α-cristobalite SiO2(101) with 4.9 single silanols per nm², etch step (*O)2(*S)SiF + HF(g) + NH3(g) → (*O)2SiF2 + *SH + NH3(g) (HF breaking the Si-S back bond, with NH3 as the proton's relay; S in place of one of the site's O neighbours), 1.63 nm² cell | HSE06-D3(BJ)//r²SCAN+rVV10 | calculated pre-reaction bandgap of the thin slab with surface states: 6.44 eV | slab HOMO energy vs. vacuum before the reaction step: -7.88 eV | E_LUMO − E_vac of the slab before reaction: -1.44 eV | calculated thin-slab band gap including surface states after the reaction step and removal of any gaseous product: 6.46 eV | highest occupied orbital energy ε_HOMO of the slab relative to E_vac (post-step, any volatile product removed): -7.91 eV | E_LUMO of the reacted slab (E_vac = 0, any gas product removed): -1.45 eV
H-terminated Si(110) (one H per surface Si atom), etch step (*Si)(*SiH)SiI2 → the surface without it + SiI2(g) (SiI2 leaving; once the site has reacted with 1 HI), simulation cell of 1.25 nm² | HSE06-D3(BJ)//r²SCAN+rVV10 (remark: its k-points omit Γ, so the gap may be too wide) | calculated pre-reaction bandgap of the thin slab with surface states: 2.21 eV | slab HOMO energy vs. vacuum before the reaction step: -5.83 eV | E_LUMO − E_vac of the slab before reaction: -3.62 eV | calculated electronic band gap of the thin slab in the transition structure, with surface states included: 1.24 eV | calculated thin-slab band gap including surface states after the reaction step and removal of any gaseous product: 2.29 eV | highest occupied orbital energy ε_HOMO of the slab relative to E_vac (post-step, any volatile product removed): -5.56 eV
β-Si3N4(0001) (NH2: 6.0/nm², NH: 6.0/nm²), reaction N-H* + SiHMe(OEt)2 → N-SiHMe(OEt)* + EtOH (first ligand exchange), in-plane supercell area of 1.50 nm² | HSE06-D3(BJ)//r²SCAN+rVV10 | calculated pre-reaction bandgap of the thin slab with surface states included: 4.14 eV | slab HOMO energy vs. vacuum before reaction: -4.87 eV | vacuum-referenced LUMO level of the slab prior to the reaction: -0.73 eV | calculated thin-slab band gap with surface states for the activated complex: 4.41 eV | calculated thin-slab band gap including surface states after the reaction and removal of any gaseous product: 4.20 eV | highest occupied orbital energy E_HOMO of the reacted slab (vacuum level at zero, any gaseous product desorbed): -4.85 eV
monoclinic HfO2(-111) bearing 2.3 terminal OH, 2.3 bridging OH and 2.3 H2O per nm² (hydroxylated), reaction O-H* + Hf(NEtMe)4 → O-Hf(NEtMe)3* + HNEtMe (first ligand exchange), in-plane supercell area of 1.31 nm² | HSE06-D3(BJ)//r²SCAN+rVV10 (remark: other bonds change too) | calculated thin-slab band gap including surface states after the reaction and removal of any gaseous product: 4.67 eV | highest occupied orbital energy E_HOMO of the reacted slab (vacuum level at zero, any gaseous product desorbed): -5.48 eV | post-reaction slab LUMO (vs. vacuum, any volatile product removed): -0.81 eV